Simulation summary

Fe₃Ni₈ (C2/m), (001) slab, d_slab = 8.6 Å by HSE12s → electron work function 3.9 eV
Fe₂SN₃ (Pm) by PBEsol+DMFT → computed E_g 0.0 eV
YNi₃Si₃ (I4/mmm) by PBEsol → average DOS within approximately ±0.4 eV of the Fermi level 0.375 states/eV per atom
MgAl2O4 (Cmcm), Ni substituting for Mg, 1 in 6 by PBEsol → net spin magnetic moment per cell 2 μ_B, maximum local spin moment 1.534 μ_B